When the LaTiTa5Mo3(001) surface (space group P4/nmm) is calculated with r²SCAN, the vacuum work function is 2.88 eV.
When the NiSi3As(0001) surface (space group P-3m1) (no spin) is calculated with r²SCAN, the vacuum work function is 5.11 eV.
When MoSi2 (I4/mmm) is measured, the work function is 4.5 eV. When the (001) surface of α-MoSi2 (space group I4/mmm) is calculated with PBE, the vacuum work function is 4.47 eV.
When the CePdP(0001) surface (space group P63/mmc) is calculated with r2SCAN+rVV10, the vacuum work function is 2.62 eV.